compound & system & method & remark & result \\
\hline
interstitial H near the interface of amorphous Al2O3 on ZnO(11-20) & 2.7 Å into the amorphous Al2O3 from interface 1, bonded to 1 O at charge +1, bonded to 2 Al at charge -1 & HSE06 & one site in one model; one charge is only metastable; not converged with the cell's size; this method missed its lab check & (+1/-1) charge transition level above the a-Al$_{2}$O$_{3}$ VBM 3.66 eV; thermodynamic transition level (+1/-1), energy below the conduction band minimum of amorphous Al$_{2}$O$_{3}$ 1.78 eV \\
interstitial H near the interface of Al2O3 on cation-terminated In0.5Ga0.5As(001) & 0.1 Å into the amorphous Al2O3 from interface 1, the upper cation-terminated (001) face of In0.5Ga0.5As against Al2O3, bonded to 1 O at charge +1, bonded to 1 O at charge -1 & HSE06 & one site in one model; one charge is only metastable; the H stays a proton, with its electrons on the stack's own atoms; this method missed its lab check & (+1/-1) charge transition level above the a-Al$_{2}$O$_{3}$ VBM 3.36 eV; thermodynamic transition level (+1/-1), energy below the conduction band minimum of amorphous Al$_{2}$O$_{3}$ 2.08 eV; energy of the 0/-1 transition level relative to the valence-band edge of In$_{0.5}$Ga$_{0.5}$As 0.82 eV; (0/-1) charge transition level below the CBM of In$_{0.5}$Ga$_{0.5}$As -0.30 eV; (0/-1) charge transition level above the a-Al$_{2}$O$_{3}$ VBM 3.18 eV; thermodynamic transition level (0/-1), energy below the conduction band minimum of amorphous Al$_{2}$O$_{3}$ 2.26 eV \\